Calculations on the recoil ejection of Cl from the surface of (-111) surface of monoclinic HfO2, originally clean, then dosed with 0.8 HCl per nm² (1.31 nm² slab at 0 K, outermost Cl launched along the outward normal, 3 bonds to substrate Hf) with PBEsol on r2SCAN geometries (remark: not checked against measurements) yield a ΔE for removal of neutral Cl to infinity (all atoms frozen) of 5.59 eV.